formula, space group, system, theory, remark, result
MnCu2Ga, Fm-3m, "V substituting for Mn, 1 in 8", GGA-PBEsol, -, density of states within about 0.4 eV of the Fermi energy 0.413 states/eV per atom; spin polarization P close to the Fermi level 6.77 %; total spin magnetic moment of the cell 26.51 μB; max. atomic spin moment m_s 3.434 μB
Ca3Sn, No. 176, "(0001) face, 11.0 Å thick", r2SCAN+D3(BJ), -, E_vac − E_F 3.1 eV
TiTe2, R-3m, -, r2SCAN+D3(BJ), -, unit-cell edge length a 3.752 Å; cell length c 20.64 Å
ZrTaW2C4, No. 11, "(100) face, 11.9 Å thick", BEEF-vdW, -, calculated electronic band gap 0.0 eV
AgHg2InS4, No. 8, "(010) face, 4.1 Å thick", HSE06 hybrid DFT, -, ionization potential 6.5 eV
Ag7Al3, No. 2, "tin-for-aluminum substitution (next to 12 Ag), site fraction 1/9", PET-OMAD-S (machine-learned potential), -, energy of substitution 0.3 eV
AlBAs2, No. 160, -, GGA-PBEsol, -, E_form 0.0 eV/atom
Zn5SSe2Te2, No. 8, "(010) face, 8.2 Å thick", GGA-PBEsol, -, ionization potential 5.5 eV
Mg2CdO3, No. 9, "neutral oxygen-site vacancy (site 1 of 3), 36-site supercell, all Δμ = 0 relative to the elemental phases", SevenNet-l3i5 (machine-learned potential), -, energy of formation 3.9 eV
Ba2Cu4Zn5, C2/m, "(100) surface, 10.2 Å film", r2SCAN+SOC, doubtful: it includes the strain energy of another functional's geometry, specific surface energy 1.0 J/m²
UTcC2, No. 62, -, MS-PBEl, doubtful: it includes the strain energy of another functional's geometry, E_form -0.1 eV/atom
Cs2ScCl5, No. 123, "hafnium-for-scandium substitution, site fraction 1/4", r2SCAN meta-GGA, -, unit-cell edge length a 7.511 Å; cell length c 5.032 Å; average distance from the impurity site to the 6 nearest atoms 2.471 Å; volume change per atom 0.034 %
KNa2P, Pmmn, "(100) surface, 19.6 Å film", r2SCAN+rVV10, -, specific surface energy 0.6 J/m²
Nb2IrPdSi2, Pmc21, "(010) surface, 14.6 Å film", r2SCAN meta-GGA, -, specific surface energy 2.8 J/m²
tetragonal SrTiO3, No. 140, "ruthenium-for-strontium substitution, site fraction 1/8", HSEsol, -, calculated ε(lowest unoccupied) − ε(highest occupied) 2.065 eV; total spin magnetic moment of the cell 4 μB; max. atomic spin moment m_s 3.052 μB
CsAsS3, Immm, -, HSE06 hybrid DFT, -, calculated electronic band gap 2.7 eV